Crystal	Symmetry	System	Method	Remark	Result
PbSnSeTe	Pmm2	-	HSE06	-	calculated gap between filled and empty levels 0.124 eV
RbAuS$_2$(100) surface	P4/mbm	thickness t = 15.3 Å	rev-vdW-DF2	-	electron affinity 4.55 eV
Cu$_2$SnBi(10$\bar{1}$0) surface	P$\bar{3}$m1	thickness t = 7.3 Å	MACE-MPA-0 (machine-learned potential)	-	surface energy 0.49 J/m²
TiRuP	P-62m	(10-10) surface, 10.7 Å film	HSE06	doubtful: it includes the strain energy of another functional's geometry	surface energy 2.71 J/m²
ReGaSi(110) surface	P4/nmm	thickness t = 6.7 Å	HSE06	-	calculated band gap 0.00 eV
Hf2Zr2S5Te3	Pm	-	r2SCAN+D3(BJ)	-	mean spacing of the layers 6.468 Å
WMoRu$_5$Co	Amm2	Pd$_\text{Co}$ defect, substitution level 1/4	PBEsol	-	density of states within about 0.4 eV of the Fermi level 0.852 states/eV per atom
KNaLaNbO5	P4/nmm	Ru substituting for Nb, 1 in 4	HSE06	-	substitution energy 7.31 eV
chalcopyrite AgAlTe$_2$	-	P$_\text{Te}$ defect, substitution level 1/16	PBEsol	-	substitution energy 0.88 eV
Mg$_2$HgSe$_3$	Cc	Cd$_\text{Hg}$ defect, substitution level 1/6	r²SCAN	-	lattice constant a 7.367 Å; lattice constant b 12.76 Å; lattice constant c 7.385 Å; mean distance from the doped site to its 4 nearest neighbours 2.657 Å; change in volume per atom -0.111 %
Ba2CN2Br2	C2/m	neutral Ba vacancy, 28-atom cell, from the pure elements	SevenNet-0+D3(BJ) (machine-learned potential)	-	formation energy 6.70 eV
InGa$_6$P$_7$	R3	-	PBEsol	-	static dielectric constant 13.0
Co2NiCu2	I4mm	(110) surface, 6.9 Å film	PBEsol	-	work function 4.78 eV
Ru$_3$CoRh$_2$Al$_6$	Cmmm	Ir$_\text{Co}$ defect, substitution level 1/4	r²SCAN	-	substitution energy -1.28 eV
YPt$_2$Al	R$\bar{3}$m	v$_\text{Pt}^{×}$ defect, 32-site supercell	r²SCAN	-	mean outward shift of the defect site's first shell of neighbours -0.006 Å; largest shift of a host atom 0.143 Å
Fe$_2$Co$_3$(0001) surface	R$\bar{3}$m	thickness t = 8.1 Å	LDA	-	net magnetic moment 2.06 μB per atom